{"formula": "HfZrSnSe6", "case": "neutral Hf vacancy in a sheet, 36-atom cell, from the pure elements", "xc": "DFT (r2SCAN)", "remark": "doubtful: it includes the strain energy of another functional's geometry", "E_form [eV]": 8.0}
{"formula": "cubic palladium diselenide", "case": "As_Se, site fraction 1/16", "xc": "DFT (PBEsol)", "density of states within about 0.4 eV of the Fermi energy [states/eV per atom]": 0.550}
{"formula": "Pd3Ni3Ge2Si", "sg": "Pm", "xc": "RPBE", "theoretical band-gap energy [eV]": 0.0}
{"formula": "K2Ba3SrCa2", "sg": "R3m", "xc": "PET-OMAD-S (machine-learned potential)", "volume [Å^3/atom]": 56}
{"formula": "Ag3Cu2AuIn2", "sg": "Pmm2", "xc": "r²SCAN+rVV10", "remark": "doubtful: it includes the strain energy of another functional's geometry", "energy of mixing ΔE_mix (reference states: Ag3Cu3In2 and Ag3Au3In2, both in space group Pmm2) [meV atom⁻¹]": -11.67}
{"formula": "Sn2Ge4Te3Se3", "sg": "Cm", "xc": "DFT (PBEsol)", "avg. distance from Te to its 6 NNs [Å]": 3.015, "avg. distance from Se to its 6 NNs [Å]": 2.931}
{"formula": "TiVO4", "sg": "Cmmm", "case": "(010) surface, 9.8 Å film", "xc": "DFT (PBEsol)", "surface energy per unit area [J/m^2]": 0.5}
{"formula": "WMo2(001) surface", "sg": "I4/mmm", "case": "thickness t = 4.7 Å", "xc": "EAM (force field)", "surface energy per unit area [J/m^2]": 2.4}
{"formula": "SiO2", "sg": "Pna21", "case": "(100) surface, 5.1 Å film", "xc": "DFT (PBE)", "surface energy per unit area [J/m^2]": 0.7, "measured": "SiO2 (amorphous): mean surface energy 0.26 J/m² (296 K, total surface energy (enthalpy), heat of solution)"}
{"formula": "KMgAs(11-20) surface", "sg": "P6_3mc", "case": "thickness t = 8.9 Å", "xc": "HSE06@PBE", "theoretical minimum direct band gap [eV]": 1.270}
{"formula": "Li4SrN2", "sg": "I41/amd", "case": "(110) surface, 4.0 Å film", "xc": "DFT (PBEsol)", "work function [eV]": 2.9}
{"formula": "B2 CoAl", "sg": "Pm-3m", "case": "(110) surface, 14.1 Å film", "xc": "EAM (force field)", "surface energy per unit area [J/m^2]": 1.3}
{"formula": "lithium magnesium nitride", "sg": "Pnma", "case": "H_i^0, 24-atom host supercell, chemical potentials taken from the elemental phases", "xc": "DFT (PBE)", "remark": "doubtful: it includes the strain energy of another functional's geometry", "E_form [eV]": 2.0}
{"formula": "germanium carbide", "sg": "P6_3/mmc", "case": "atomically thin sheet, layer count 5", "xc": "rev-vdW-DF2", "IP [eV]": 5.1}
{"formula": "SrAlSi", "sg": "P-6m2", "case": "V_Sr^0, 24-atom host supercell, chemical potentials taken from the elemental phases", "xc": "DFT (r2SCAN)", "E_form [eV]": 2.8}
{"formula": "Sb3GaSeS3Te2", "sg": "Cm", "xc": "r²SCAN+D3(BJ)", "theoretical band-gap energy [eV]": 0.5}
{"formula": "HfGeSi4N8", "sg": "I-4", "xc": "DFT (LDA)", "electron effective mass m* [mₑ]": 0.51}
{"formula": "Ge2Si3(001) surface", "sg": "C2/m", "case": "5.3-Å-thick slab passivated with hydrogen", "xc": "MACE-MPA-0 (machine-learned potential)", "surface formation energy with respect to the bulk and H2 molecules [J/m^2]": 0.297}
{"formula": "V2ZnAl", "sg": "P4/mmm", "xc": "DFT (PBE)", "density of states within about 0.2 eV of the Fermi energy [states/eV per atom]": 0.719}
{"formula": "MnPSe3", "sg": "R-3", "xc": "rev-vdW-DF2", "remark": "not the ground state", "volume [Å^3/atom]": 23}
{"formula": "Sc2Se2Te", "sg": "R-3m", "case": "sheet, 1 layer", "xc": "hybrid DFT (HSE06)", "EA [eV]": 4.4}
{"formula": "Ge11Si4C", "sg": "Pm", "case": "V_Si^0 (site 1 of 4), 32-atom host supercell, chemical potentials taken from the elemental phases", "xc": "rev-vdW-DF2", "remark": "doubtful: it includes the strain energy of another functional's geometry", "E_form [eV]": 1.8}
{"formula": "In7PAs6", "sg": "R3", "case": "Zn_In (site 1 of 3), site fraction 1/14", "xc": "DFT (PBEsol)", "energy of substitution [eV]": 0.6}
{"formula": "PtCu2Al2", "sg": "C2/m", "xc": "PET-OMat-S (machine-learned potential)", "volume [Å^3/atom]": 14}